compound, case, functional, remark, result
"2H-MoTe2:As (P63/mmc, [As] = 2.6×10²⁰ cm⁻³, 1% of Te sites)", "bulk layered material, ordered neutral dopants, lattice constants fixed at pristine r2SCAN+rVV10 values, SOC neglected", LAK on r²SCAN+rVV10 geometries, not checked against measurements; the sampled k-points may miss some valleys, Fermi level below the valence band edge (undoped host with as many holes in jellium) 0.081 eV
GaP (F-43m) with Be on 1.56% of the Ga sites (3.9×10²⁰ cm⁻³), "periodic array of neutral dopants, at the undoped r2SCAN lattice, no spin-orbit coupling", LAK on r²SCAN geometries, not checked against measurements, Fermi level below the valence band edge (undoped host with as many holes in rigid bands) 0.132 eV; density of states at the Fermi level (undoped host with as many holes in rigid bands) 4.5e+21 per eV per cm³